Computed values

[PBEsol+D3(BJ)] Cs2AlF5 (P4/mmm): B0 = 35 GPa